diamond cubic Si (No. 227), Mn_i defect, charge +1, spin 2, about C3v symmetry, nucleus: Si with 4 Si at 2.35 to 2.43 Å and 1 Mn at 2.40 Å, 2.4 Å from the atom with the most spin
functional: DD-PBE0 on HSE06 geometries
remark: the isotropic part lacks core polarization
isotropic hyperfine interaction with the ²⁹Si nucleus: 12.6 MHz
²⁹Si anisotropic HFCC A_aniso (A∥ = A_iso + 2A_aniso): 1.34 MHz

4H-SiC, Co_i defect, 4H polytype, charge +1, spin 1, about C3v symmetry, nucleus: Si with 4 C at 1.87 to 1.88 Å, 3.96 Å from the atom with the most spin, mean of 3 alike
functional: PBEsol on HSE06 geometries
remark: the isotropic part lacks core polarization
isotropic hyperfine interaction with the ²⁹Si nucleus: -17.4 MHz
²⁹Si anisotropic HFCC A_aniso (A∥ = A_iso + 2A_aniso): -2.35 MHz

β-Si3N4, nearest-neighbor Vac_N–O_N pair, charge -1, spin 1/2, on the N site with 3 Si at a mean 1.73 Å and the N site with 3 Si at a mean 1.74 Å, about Cs symmetry, nucleus: Si with 2 N at 1.90 to 1.91 Å and 2 Si at 2.33 Å, with the most spin
functional: r2SCAN on HSE06 geometries
remark: the isotropic part lacks core polarization
isotropic hyperfine interaction with the ²⁹Si nucleus: -306 MHz
²⁹Si anisotropic HFCC A_aniso (A∥ = A_iso + 2A_aniso): -70.2 MHz

low quartz (SiO2), nearest-neighbor F_i–As_Si pair, charge -1, spin 1/2, about C1 symmetry, nucleus: Si with 4 O at 1.60 to 1.63 Å, 3.07 Å from the atom with the most spin
functional: PBEsol on HSE06 geometries
remark: this charge is never the stable one; the isotropic part lacks core polarization
isotropic hyperfine interaction with the ²⁹Si nucleus: -10.8 MHz
²⁹Si anisotropic HFCC A_aniso (A∥ = A_iso + 2A_aniso): -1.83 MHz